Sc3CoRh2Pt6 (space group C2/m) by MACE-MPA-0 (machine-learned potential) → isotropic shear modulus μ (Hill approximation) 85.78 GPa, Hill-averaged Young's modulus 223.1 GPa, maximum zone-centre vibrational frequency of the computational cell 240.8 cm-1, enthalpy of mixing ΔH_mix from the P4/mmm end members ScRhPt2 and ScCoPt2 0.507 meV per atom, Poisson's ratio (Voigt–Reuss–Hill average) 0.300, polycrystalline longitudinal sound velocity 4.658 km s⁻¹
CrKTe2 (space group R-3m) by r2SCAN meta-GGA → isotropic shear modulus μ (Hill approximation) 22.67 GPa, Hill-averaged Young's modulus 56.20 GPa, largest single-site spin moment (m_max) 3.380 Bohr magnetons, Poisson's ratio (Voigt–Reuss–Hill average) 0.239, polycrystalline longitudinal sound velocity 3.696 km s⁻¹, vt (polycrystal) 2.163 km s⁻¹
Ni3Rh (space group I4/mmm) by SevenNet-l3i5 (machine-learned potential) → isotropic shear modulus μ (Hill approximation) 77.07 GPa, Hill-averaged Young's modulus 207.8 GPa, elastic stiffness c11 280.2 GPa, elastic stiffness c12 196.6 GPa, elastic stiffness c13 195.0 GPa, elastic stiffness c33 317.0 GPa
PtCaSiGe2 (space group I4mm) by PET-MAD-S 1.6 (machine-learned potential) → isotropic shear modulus μ (Hill approximation) 28.83 GPa, Hill-averaged Young's modulus 77.92 GPa, elastic stiffness c11 113.6 GPa, elastic stiffness c12 74.24 GPa, elastic stiffness c13 69.40 GPa, elastic stiffness c33 134.9 GPa